Computed values

Formula	Symmetry	System	Functional	Remark	Defect formation enthalpy ΔH$_f$ [eV]
CaMg6Cu6	P6/mmm	neutral Ca-on-Mg antisite (14-fold site), 39-atom cell, from the pure elements	r²SCAN	-	0.29
tetragonal BaSrTe$_2$	P4/mmm	neutral Sr antisite on the Ba site ($\mathrm{Sr_{Ba}}$), 32-atom host supercell, chemical potentials taken from the elemental phases	r²SCAN	-	0.09
cubic RhCoZnAl	F$\bar{4}$3m	neutral Zn antisite on the Co site ($\mathrm{Zn_{Co}}$), 32-atom host supercell, chemical potentials taken from the elemental phases	SevenNet-l3i5 (machine-learned potential)	-	0.24
Ge7Si4C	Cm	neutral Si-on-Ge antisite (site 5 of 7), 36-atom cell, from the pure elements	HSE06	doubtful: it includes the strain energy of another functional's geometry	-0.11
SrMoNiP2	I-4m2	neutral C interstitial, 25-atom cell, from the pure elements	PET-OMat-S (machine-learned potential)	-	1.21
rhombohedral Al$_7$As$_6$Sb	R3m	neutral As vacancy ($\mathrm{V_{As}}$) (site 1 of 6), 42-atom host supercell, chemical potentials taken from the elemental phases	HSE06	doubtful: it includes the strain energy of another functional's geometry	4.50
triclinic SbP	P$\bar{1}$	neutral O interstitial defect ($\mathrm{O_{i}}$), 36-atom supercell, Sb-rich conditions	r2SCAN+D3(BJ)	doubtful: it includes the strain energy of another functional's geometry	-1.74
ZrIr5P	P4/mmm	neutral P vacancy, 28-atom cell, from the pure elements	PBEsol	-	5.07
monoclinic Pb$_3$Cd$_2$S$_5$	C2/m	neutral S vacancy ($\mathrm{V_{S}}$) (site 2 of 3), 30-atom host supercell, chemical potentials taken from the elemental phases	vdW-DF2	doubtful: it includes the strain energy of another functional's geometry	2.24
Ge2BiSbSe5	Cm	neutral Bi-on-Sb antisite, 36-atom cell, from the pure elements	PBEsol	-	-0.21
orthorhombic Ti$_7$WCu$_8$	Amm2	neutral Ti vacancy ($\mathrm{V_{Ti}}$) (site 2 of 5), 32-atom host supercell, chemical potentials taken from the elemental phases	HSE06	doubtful: it includes the strain energy of another functional's geometry	3.26
trigonal Nb$_2$Pt$_3$S$_8$Se$_2$	P$\bar{3}$m1	neutral S antisite on the Nb site ($\mathrm{S_{Nb}}$), 45-atom host supercell, chemical potentials taken from the elemental phases	HSE06+D3(BJ)	doubtful: it includes the strain energy of another functional's geometry	3.43